Compound, System, Theory, Remark, Result
"Pnma Rh2Si(010) with 12.4 O atoms per nm², deposited at random and annealed", "2-sample average, 80 Å² lateral cell", LAK + Boltzmann transport, the same calculation in r2SCAN missed its lab check on pure metals; a wider cell would probably scatter more; some of the deposited atoms didn't stay, "fraction of drift momentum lost in surface scattering, 1 - p (0 if specular) 0.700; direction-averaged (ρ − ρ_bulk)·d per surface of a thick film 16.76 μΩ cm nm; resistivity size-effect coefficient per surface, Δρ × t, thick-film limit, transport along [100] 21.77 μΩ cm nm; resistivity size-effect coefficient per surface, Δρ × t, thick-film limit, transport along [001] 11.75 μΩ cm nm"
Al-terminated θ-CuAl2(110) roughened by a half-monolayer strip of its own atoms between two straight steps, "cut with its top layer 1.35 Å above the next (Al) layer, termination variant 1, steps about 12.7 Å apart, 122 Å² surface cell", PBEsol + Boltzmann transport, the same calculation in r2SCAN missed its lab check on pure metals, "fraction of drift momentum lost in surface scattering, 1 - p (0 if specular) 0.804; direction-averaged (ρ − ρ_bulk)·d per surface of a thick film 10.03 μΩ cm nm; (ρ − ρ_bulk)·t per surface of a thick film (current along [001], ∥ steps) 8.27 μΩ cm nm; Δρ·d per surface (thick-film limit, current along [1-10], across the steps) 11.81 μΩ cm nm"